We ran r2SCAN on r2SCAN+rVV10 geometries on a surface Al atom (bonded to 3 N, and to F of the adsorbate; 0.2 Å below the adsorbate-free surface's top heavy atom; one of 2 alike) beside intact adsorbed hexafluoroacetylacetone (enol) on bare AlN (10-10) substrate (surface coverage 1.08 nm⁻²) (remark: at best metastable, as a reacted form is lower) and found that its Bader charge of Al (ground state) is 2.40 e, its Bader charge of Al (with the core hole, counting its charge) is 2.69 e and its range of the initial-state Al 2p3/2 shifts over the like atoms (highest less lowest) is 0.06 eV.